Relaxed structures from a DFT study of the reaction O-H* + AlCl3 → O-AlCl2* + HCl (first ligand exchange) on hydroxylated monoclinic HfO2(001), with 7.6 bridging OH per nm²

They can include metastable forms and reference structures, such as a clean host or a free molecule. Learned potentials proposed many of the starting structures, and made any amorphous part.

A slab (AlCl2H15Hf32O72), relaxed in r2SCAN+rVV10 with the first 36 atoms held:
122
Lattice="10.179 0 0 0 10.3684 0 0 0 27.5" pbc="T T F"
H 3.292 1.962 6
H 8.381 1.962 6.001
H 3.289 7.146 6
H 8.379 7.145 6
O 3.831 1.323 6.473
O 8.92 1.323 6.473
O 3.829 6.508 6.472
O 8.919 6.507 6.472
H 0.565 0.193 6.641
H 5.654 0.192 6.641
H 0.564 5.377 6.64
H 5.653 5.374 6.643
O 4.339 3.886 6.775
O 9.429 3.885 6.775
O 4.34 9.069 6.774
O 9.429 9.069 6.774
O 1.188 0.791 7.1
O 6.277 0.791 7.099
O 1.187 5.975 7.099
O 6.276 5.973 7.1
Hf 2.993 4.966 7.691
Hf 8.083 4.966 7.691
Hf 2.994 10.15 7.691
Hf 8.083 10.15 7.691
Hf 5.069 2.405 7.925
Hf 10.159 2.406 7.924
Hf 5.069 7.59 7.924
Hf 10.158 7.59 7.924
O 1.733 3.438 8.218
O 6.823 3.437 8.218
O 1.733 8.621 8.218
O 6.823 8.621 8.218
O 3.591 1.225 9.029
O 8.681 1.225 9.029
O 3.591 6.409 9.028
O 8.681 6.409 9.028
O 4.036 3.885 9.308
O 9.122 3.887 9.311
O 4.032 9.069 9.317
O 9.123 9.072 9.319
O 0.814 1.644 9.841
O 5.91 1.633 9.824
O 0.814 6.832 9.832
O 5.91 6.821 9.825
Hf 2.465 2.773 10.202
Hf 7.55 2.77 10.198
Hf 2.457 7.962 10.208
Hf 7.552 7.953 10.203
Hf 4.7 0.218 10.652
Hf 9.799 0.215 10.665
Hf 4.697 5.404 10.651
Hf 9.788 5.404 10.65
O 1.298 4.263 10.937
O 6.376 4.247 10.952
O 1.304 9.446 10.961
O 6.384 9.432 10.956
O 3.134 1.325 11.598
O 8.222 1.331 11.604
O 3.129 6.517 11.598
O 8.22 6.513 11.592
O 3.621 3.839 11.867
O 8.704 3.849 11.869
O 3.625 9.032 11.898
O 8.71 9.026 11.895
O 5.474 0.92 12.504
O 0.365 6.09 12.525
O 5.455 6.105 12.517
O 0.36 0.895 12.55
Hf 2.058 4.947 12.812
Hf 7.139 4.957 12.815
Hf 7.137 10.127 12.821
Hf 2.074 10.141 12.857
Hf 4.279 2.378 13.265
Hf 9.367 2.41 13.252
Hf 4.274 7.582 13.279
Hf 9.394 7.579 13.278
O 0.851 3.506 13.599
O 0.879 8.691 13.634
O 5.948 8.695 13.641
O 5.936 3.525 13.652
O 2.727 1.295 14.174
O 7.787 1.28 14.19
O 2.706 6.467 14.171
O 7.816 6.456 14.16
O 3.165 3.946 14.415
O 8.248 3.945 14.432
O 3.199 9.144 14.5
O 8.27 9.12 14.472
O 5.033 1.697 15.202
O 10.048 1.778 15.234
O 5.018 6.864 15.225
O 10.098 6.942 15.262
Hf 1.666 2.748 15.521
Hf 6.739 2.761 15.509
Hf 6.71 7.932 15.539
Hf 1.702 7.938 15.557
Hf 8.904 0.209 15.73
Hf 3.737 5.361 15.789
Hf 8.847 5.407 15.777
Hf 3.776 0.217 15.942
O 0.498 4.42 16.301
O 5.569 4.377 16.339
O 0.463 9.585 16.301
O 5.577 9.44 16.43
O 2.195 1.195 16.64
H 1.124 5.039 16.735
O 2.395 6.437 16.717
O 7.516 6.505 16.722
H 1.106 10.263 16.659
O 7.45 1.181 16.779
H 6.198 4.998 16.759
O 2.946 3.759 16.944
O 8.042 3.764 16.895
O 2.869 8.993 17.038
O 7.973 9.116 17.069
H 3.461 3.162 17.501
H 3.335 8.396 17.626
H 8.414 8.534 17.696
Al 6.545 10.28 17.695
H 8.143 3.49 17.808
Cl 4.74 1.243 18.233
Cl 6.946 9.712 19.725

A slab (AlCl2H15Hf32O72), relaxed in r2SCAN+rVV10 with the first 36 atoms held:
122
Lattice="10.179 0 0 0 10.3684 0 0 0 27.5" pbc="T T F"
H 3.292 1.962 6
H 8.381 1.962 6.001
H 3.289 7.146 6
H 8.379 7.145 6
O 3.831 1.323 6.473
O 8.92 1.324 6.473
O 3.829 6.508 6.472
O 8.919 6.507 6.472
H 0.565 0.193 6.641
H 5.654 0.192 6.641
H 0.564 5.377 6.64
H 5.653 5.374 6.643
O 4.339 3.886 6.775
O 9.429 3.885 6.775
O 4.34 9.07 6.774
O 9.429 9.07 6.774
O 1.188 0.791 7.1
O 6.277 0.791 7.099
O 1.187 5.975 7.099
O 6.276 5.973 7.1
Hf 2.993 4.966 7.691
Hf 8.083 4.966 7.691
Hf 2.994 10.15 7.691
Hf 8.083 10.15 7.691
Hf 5.069 2.406 7.925
Hf 10.158 2.406 7.924
Hf 5.069 7.59 7.924
Hf 10.158 7.59 7.924
O 1.733 3.438 8.218
O 6.823 3.437 8.218
O 1.733 8.621 8.218
O 6.823 8.621 8.218
O 3.591 1.225 9.029
O 8.681 1.225 9.029
O 3.592 6.409 9.028
O 8.681 6.409 9.028
O 4.032 3.884 9.317
O 9.124 3.888 9.319
O 4.036 9.07 9.308
O 9.122 9.071 9.31
O 0.815 1.647 9.832
O 5.91 1.636 9.826
O 0.814 6.828 9.84
O 5.91 6.817 9.822
Hf 2.457 2.777 10.208
Hf 7.553 2.769 10.203
Hf 2.465 7.957 10.202
Hf 7.55 7.954 10.198
Hf 9.789 0.22 10.65
Hf 4.697 0.22 10.652
Hf 4.7 5.402 10.651
Hf 9.798 5.399 10.666
O 1.298 9.445 10.938
O 6.384 4.249 10.954
O 1.303 4.262 10.963
O 6.376 9.431 10.952
O 3.129 1.332 11.598
O 8.221 1.328 11.594
O 3.134 6.509 11.598
O 8.223 6.515 11.603
O 3.625 3.848 11.897
O 8.711 3.841 11.894
O 3.621 9.023 11.868
O 8.705 9.033 11.869
O 0.368 0.907 12.522
O 5.455 0.921 12.517
O 5.476 6.106 12.501
O 0.358 6.081 12.554
Hf 7.138 4.943 12.819
Hf 2.058 10.131 12.812
Hf 7.138 10.142 12.816
Hf 2.073 4.956 12.859
Hf 4.276 2.4 13.277
Hf 9.393 2.39 13.279
Hf 4.28 7.562 13.265
Hf 9.367 7.597 13.253
O 0.876 3.506 13.634
O 5.947 3.514 13.638
O 0.849 8.694 13.606
O 5.933 8.713 13.655
O 2.708 1.282 14.17
O 7.812 1.27 14.161
O 2.727 6.48 14.175
O 7.79 6.461 14.189
O 3.165 9.131 14.418
O 8.244 9.129 14.433
O 8.272 3.93 14.47
O 3.198 3.96 14.498
O 5.015 1.689 15.226
O 5.039 6.877 15.197
O 10.045 6.968 15.243
O 10.104 1.743 15.259
Hf 6.708 2.755 15.541
Hf 1.669 7.933 15.524
Hf 6.741 7.948 15.511
Hf 1.704 2.748 15.555
Hf 8.911 5.387 15.723
Hf 3.74 0.181 15.788
Hf 8.834 0.226 15.788
Hf 3.78 5.402 15.941
O 0.47 4.399 16.296
O 0.47 9.579 16.332
O 5.572 9.556 16.33
O 5.587 4.272 16.429
O 2.199 6.382 16.641
O 2.396 1.249 16.716
O 7.526 1.346 16.724
H 1.111 5.074 16.659
O 7.476 6.381 16.782
H 1.099 10.188 16.773
O 2.941 8.949 16.948
O 7.994 8.986 16.947
H 6.177 10.105 16.86
O 2.876 3.806 17.033
O 7.98 3.946 17.071
H 3.457 8.351 17.502
H 3.327 3.219 17.643
H 8.449 8.456 17.604
H 8.413 3.356 17.696
Al 6.557 5.113 17.696
Cl 4.748 6.44 18.224
Cl 6.949 4.545 19.725

A slab (AlCl2H15Hf32O72), relaxed in r2SCAN+rVV10 with the first 36 atoms held:
122
Lattice="10.179 0 0 0 10.3684 0 0 0 27.5" pbc="T T F"
H 3.292 1.962 6
H 8.381 1.962 6.001
H 3.289 7.146 6
H 8.379 7.145 6
O 3.831 1.323 6.473
O 8.92 1.324 6.473
O 3.829 6.508 6.472
O 8.919 6.507 6.472
H 0.565 0.193 6.641
H 5.654 0.192 6.641
H 0.564 5.377 6.64
H 5.653 5.374 6.643
O 4.339 3.886 6.775
O 9.429 3.885 6.775
O 4.34 9.07 6.774
O 9.429 9.07 6.774
O 1.188 0.791 7.1
O 6.277 0.791 7.099
O 1.187 5.975 7.099
O 6.276 5.973 7.1
Hf 2.993 4.966 7.691
Hf 8.083 4.966 7.691
Hf 2.994 10.15 7.691
Hf 8.083 10.15 7.691
Hf 5.069 2.406 7.925
Hf 10.158 2.406 7.924
Hf 5.069 7.59 7.924
Hf 10.158 7.59 7.924
O 1.733 3.438 8.218
O 6.823 3.437 8.218
O 1.733 8.621 8.218
O 6.823 8.621 8.218
O 3.591 1.225 9.029
O 8.681 1.225 9.029
O 3.592 6.409 9.028
O 8.681 6.409 9.028
O 4.037 3.887 9.311
O 9.12 3.887 9.318
O 4.034 9.071 9.309
O 9.125 9.07 9.306
O 0.817 1.644 9.832
O 5.904 1.646 9.832
O 0.812 6.827 9.836
O 5.908 6.825 9.833
Hf 2.465 2.771 10.202
Hf 7.549 2.774 10.207
Hf 2.462 7.954 10.197
Hf 7.555 7.956 10.202
Hf 9.792 0.216 10.649
Hf 4.695 0.22 10.652
Hf 4.707 5.399 10.656
Hf 9.787 5.4 10.659
O 1.299 4.26 10.94
O 1.298 9.444 10.94
O 6.388 9.448 10.934
O 6.391 4.257 10.963
O 3.128 1.328 11.597
O 8.219 1.327 11.598
O 3.134 6.511 11.595
O 8.215 6.51 11.615
O 3.63 3.839 11.875
O 8.707 3.839 11.899
O 3.616 9.026 11.87
O 8.714 9.019 11.861
O 0.356 0.898 12.529
O 5.46 0.919 12.518
O 0.363 6.081 12.528
O 5.46 6.094 12.53
Hf 2.054 4.937 12.817
Hf 7.152 4.953 12.845
Hf 2.049 10.129 12.818
Hf 7.159 10.158 12.792
Hf 4.299 2.402 13.276
Hf 9.379 2.39 13.291
Hf 4.259 7.571 13.254
Hf 9.382 7.574 13.274
O 0.87 3.485 13.605
O 5.967 3.513 13.644
O 0.856 8.686 13.617
O 5.926 8.719 13.595
O 2.722 1.274 14.164
O 7.789 1.289 14.184
O 2.7 6.456 14.161
O 7.788 6.471 14.23
O 3.176 3.938 14.429
O 3.163 9.12 14.439
O 8.256 9.151 14.394
O 8.294 3.974 14.494
O 5.006 6.931 15.218
O 10.084 6.927 15.237
O 10.089 1.731 15.258
O 5.01 1.751 15.267
Hf 6.722 8.013 15.431
Hf 1.679 2.738 15.523
Hf 6.78 2.751 15.563
Hf 1.676 7.94 15.561
Hf 3.737 0.215 15.789
Hf 8.825 0.177 15.816
Hf 3.751 5.392 15.78
Hf 8.859 5.412 15.866
O 0.483 4.371 16.263
O 5.555 4.373 16.348
O 0.492 9.592 16.319
O 5.562 9.591 16.314
O 2.395 1.291 16.715
O 7.502 1.297 16.742
O 2.45 6.496 16.705
H 1.059 4.913 16.834
O 7.369 6.524 16.8
H 1.107 10.196 16.783
H 6.189 10.179 16.783
H 6.14 4.923 16.897
O 8.019 8.953 16.922
O 2.888 3.849 16.977
O 7.979 3.885 17.042
O 2.921 9.04 16.991
H 3.388 3.226 17.509
H 3.416 8.42 17.531
H 8.441 3.28 17.627
Al 8.015 7.627 18.052
Cl 9.885 6.601 18.403
Cl 6.804 7.893 19.747
